AlB2-type HfB2 (P6/mmm) by RPBE → average DOS within approximately ±0.4 eV of the Fermi level 0.093 states/eV per atom
LuScSbBi (R3m), (11-20) surface, 8.6 Å film by WC → surface energy 1.13 J m-2
Mo1 Te4 W1 (Pmma), two-dimensional crystal, 1 monolayer by rev-vdW-DF2 → calculated bandgap 1.03 eV
Al1 In3 N4(11-20) (P3m1), 5.1 Å slab by GGA-PBE → E_vac − E_VBM 5.15 eV